| Crystal | Space group | System | Functional | Electronic density of states near the Fermi level (within about 0.4 eV) [states/eV per atom] |
|---|---|---|---|---|
| ZrAuAl2 | P4/mmm, No. 123 | - | r²SCAN | 0.378 |
| NbW3Se8 | Imm2, No. 44 | substitutional antimony impurity at the tungsten site (site 1 of 2), 1-in-6 replacement | rVV10 | 0.273 |